First-principles data

- Bi on InAlP2(110): r2SCAN with HSE06 band edges (remark: this method failed a lab check: a barrier's change between two contacts on one III–V crystal; this method failed a lab check: a barrier's change between two nitrides or other such compounds on Si or Ge) Schottky barrier Φ_n 1.21 eV, Schottky barrier Φ_p 1.03 eV
- I4/mcm SrS2(112) on Fm-3m NaBr(100): r2SCAN+rVV10 with HSE06 band edges barrier height for holes going from SrS2 to NaBr 2.56 eV, barrier height for electrons going from NaBr to SrS2 -0.398 eV